Simulation summary

Crystal  Case  Method  in-plane dilation Δr of the opening, as the mean displacement of the closest atoms away from the guest [Å]  max. atomic displacement (sheet) [Å]  Host-sheet strain energy E_strain [eV]  Magnetic moment from the integrated net spin density [μ_B]
one N2 molecule on free-standing monolayer h-BN with a six-atom hole (one ring) whose 6 rim atoms each carry one H  at the transition state for passing through  r²SCAN+rVV10  0.16  1.45  0.78  0.00